DFT-PBEsol predicts that the (11-20) surface of HgZn4S2Te3 (R3m) (4.1 Å film) has a surface energy γ of 0.2 J m-2.
r2SCAN+SOC predicts that La2GaAl2Ge (lanthanum gallium aluminum germanide) (#187) (remark: doubtful: it includes the strain energy of another functional's geometry) has a formation energy of -0.8 eV/atom.
DFT-HSE06 gives a neutral Zn-on-Sn antisite in ScZnSn (Pnma) (24-atom cell) a N(E) within ~0.4 eV of EF of 0.421 states/eV per atom.
DFT-r2SCAN predicts that NiCuTe (nickel copper telluride) (#129) has a N(E) within ~0.2 eV of EF of 0.472 states/eV per atom.
HISS predicts that a sheet of MnCo2Se6 (manganese cobalt selenide) (#12) (2L) has a workfunction of 6.2 eV.
r2SCAN-L gives a neutral Mo vacancy (site 2 of 3) in Mo3Re2S10 (Cm) (30-atom cell) (remark: doubtful: the average over energy may be far from the value at the Fermi level itself, and can even change the other way) a N(E) within ~0.4 eV of EF of 0.190 states/eV per atom.
DFT-HSE06 predicts that a (001)-oriented surface of SrTcO3 (strontium technetium oxide) (#12) (8.2 Å thin film) has a surface energy γ of 1.0 J m-2.
PET-MAD-S 1.6 (machine-learned potential) gives a (0001)-oriented surface of RhCu3Ga3 intermetallic (#176) (6.2 Å thin film) a surface energy γ of 1.2 J m-2.